Computed values

Ca2PdPt3Sn4 (P-4m2)
functional: r²SCAN
plasma frequency ω_p: 4.78 eV
root-mean-square Fermi velocity: 6.87 ×10⁵ m/s
figure of merit ρ_0λ: 15.2 ×10⁻¹⁶ Ω m²
smallest intraband plasma frequency: 3.21 eV
maximum plasma frequency: 5.39 eV
ρλ product along the best axis: 11.5 ×10⁻¹⁶ Ω m²

LiYb(CN2)2 (Pbcn)
functional: r²SCAN
⟨q_Bader⟩(Li): 0.92 e
⟨q_Bader⟩(Yb): 2.09 e
⟨q_Bader⟩(C): 1.78 e
⟨q_Bader⟩(N): -1.64 e